Calculated properties

According to HSE, IrRbSbO₆ (P312) has a calculated band gap of 1.26 eV.

At the rev-vdW-DF2 level, Ga₂InAu₂ (P6₃/mmc) (ε_[0001] = +2%, uniaxial) shows a density of states within about 0.2 eV of the Fermi level of 0.342 states/eV per atom, an energy relative to the unstrained cell of 3.066 meV/atom and a uniaxial stress, positive in tension of 2.218 GPa.